crystal	space group	case	functional	result	lab value
Y₃PSb₂	P3̄m1	-	PET-OMAD-S (machine-learned potential)	C44 59.84 GPa; Poisson's ratio ν_H in the Hill approximation 0.257; polycrystalline longitudinal elastic wave velocity v_l 4.661 km s⁻¹; shear sound speed (polycrystalline) 2.665 km s⁻¹; Debye temperature Θ_D from the average sound velocity 296.8 K	-
chalcopyrite ZnGeAs2	I-42d	at 0.5 GPa	PET-OMAD-S (machine-learned potential)	C44 47.66 GPa; Poisson's ratio ν_H in the Hill approximation 0.269; polycrystalline longitudinal elastic wave velocity v_l 4.667 km s⁻¹; shear sound speed (polycrystalline) 2.623 km s⁻¹; Debye temperature Θ_D from the average sound velocity 308.9 K	ZnGeAs2 (I-42d) at ambient pressure: transverse speed of sound 2.73 km/s, Debye temperature 263 K (from elastic constants)
VPd₇	Fm3̄m	-	DFT (PBEsol)	C44 105.4 GPa; maximum local spin moment 1.333 Bohr magnetons; Poisson's ratio ν_H in the Hill approximation 0.339; polycrystalline longitudinal elastic wave velocity v_l 5.080 km s⁻¹; shear sound speed (polycrystalline) 2.507 km s⁻¹; Debye temperature Θ_D from the average sound velocity 344.8 K	-
Zr4Ti4Ag3Hg	I4mm	-	SevenNet-l3i5 (machine-learned potential)	C44 38.46 GPa; Poisson's ratio ν_H in the Hill approximation 0.367; polycrystalline longitudinal elastic wave velocity v_l 4.333 km s⁻¹; shear sound speed (polycrystalline) 1.986 km s⁻¹; Debye temperature Θ_D from the average sound velocity 246.7 K	-